Simulation summary

We ran r2SCAN+rVV10//rev-vdW-DF2 on the reaction Ir(EtCp)(chd)* → Ir(EtCp)* + chd* on Ir(100) (chd: 1,3-cyclohexadiene) (remark: this method puts whole depositions too far uphill; an adsorbed state has a lower form, perhaps behind a barrier) and found that its reaction energy (each species adsorbed separately) is -4.61 eV.